| formula | space group | theory | remark | enthalpy of mixing ΔH_mix from the C2/m end members PdGeS2Se and PdGeS2Te [meV atom⁻¹] |
|---|---|---|---|---|
| Pd2Ge2S4TeSe | Cm | LDA | doubtful: it includes the strain energy of another functional's geometry | 1.946 |